{"compound": "amorphous In-Ga-Zn oxide (In:Ga:Zn = 5:1:6)", "system": "Zn atom (bonded to 4 O; 3.69 Å from the defect) at an O vacancy with one H 2.6 Å away (charge -1; as H on metal; the missing O was bonded to 2 In and 2 Zn; the metals nearest to the vacant site are In at 1.6 Å, In at 1.9 Å, Zn at 2.6 Å, Zn at 2.7 Å and Zn at 2.9 Å)", "method": "DFT (r2SCAN)", "remark": "not checked against measurements; a learned potential made the glass; it may ionize in a larger cell; metals trap two of the electrons, and in HSE06 such forms are almost never as stable as charge +1; without the cell's charged background, about 0.2 eV higher per unit of positive charge; with the core hole its sign may differ", "initial-state Zn 1s binding-energy shift (relative to its element's mean in the defect-free film) [eV]": -0.17, "initial-state Zn 1s binding-energy shift (relative to the same atom without the defect) [eV]": -0.26}
{"compound": "a-In-Zn-O (cation ratio In:Zn = 1:5)", "system": "Zn atom (bonded to 4 O; 2.58 Å from the defect) at interstitial H (charge +1; as a hydroxyl; nearest metals Zn at 2.3 Å, Zn at 2.4 Å, Zn at 2.6 Å, Zn at 2.7 Å and Zn at 2.8 Å)", "method": "DFT (r2SCAN)", "remark": "not checked against measurements; a learned potential made the glass; includes a lasting rearrangement of the glass; without the cell's charged background, about 0.2 eV higher per unit of positive charge; with the core hole its sign may differ", "initial-state Zn 1s binding-energy shift (relative to its element's mean in the defect-free film) [eV]": 0.09, "initial-state Zn 1s binding-energy shift (relative to the same atom without the defect) [eV]": 0.01}